At the r²SCAN+rVV10 level, the Fe(100) [Im3̄m]/Ag₂ZnSnS₄(001) [I4̄2m] interface (remark: this method failed a lab check: work of separation) shows a work of interfacial separation of 2.16 J/m².

According to r²SCAN+rVV10 with HSE06 band edges, ZnSnP₂(100) [I4̄2d] with a Ge(100) [Fd3̄m] overlayer, fit 2 (remark: this method missed its lab check) has a hole barrier from the film into the substrate of 0.84 eV and an electron barrier from the substrate into the film of -0.21 eV.

At the HSE06 with spin–orbit coupling level, Si₀.₆₂₅Ge₀.₃₁₂₅Sn₀.₀₆₂₅/Si on a (001) Si substrate shows an electron barrier from the first layer into the second layer of -0.090 eV, a hole barrier from the first layer into the second layer of 0.548 eV, a calculated band gap of the first layer of 0.665 eV and a calculated band gap of the second layer of 1.123 eV.

According to r²SCAN+rVV10 with HSE06 band edges, PdSe(100) [P4₂/mbc] with a Te(101̄0) [P3₁21] overlayer has a hole barrier from the film into the substrate of 0.62 eV and an electron barrier from the substrate into the film of 0.12 eV.